First-principles data

Q: What does MS0 give for Al2SeSTe [Cc]?
A: The formation energy is -0.92 eV per atom.

Task: estimate the SOGGA result for Cu2HgSnSe3S [Cm].
Answer: formation energy -0.25 eV per atom

Task: estimate the DFT (LDA) result for Sr3Ta2TiO9 [P-3m1].
Answer: formation energy -3.44 eV per atom

Task: estimate the r2SCAN+D3(BJ)-ATM+SOC result for MgHgSe2 [Pna21] (remark: doubtful: it includes the strain energy of another functional's geometry).
Answer: formation energy -0.85 eV per atom